{"compound": "zinc blende ZnSe", "space_group": "F-43m", "system": "lithium at the zinc position complexed with lithium at the zinc position, charge 0, atom: Li with 3 Se at 2.43 to 2.45 Å, part of the defect", "method": "r2SCAN ΔSCF", "remark": "such values missed their lab check, which had only other elements", "ΔE_B(Li 1s) relative to Li_Zn (q = -1) [eV]": 1.09, "initial-state term of ΔE_B(Li 1s) (reference: Li on the Zn site, defect charge -1) [eV]": 0.95, "Li 1s XPS shift due to final-state effects (referenced to lithium substituting for zinc in the -1 charge state) [eV]": 0.14}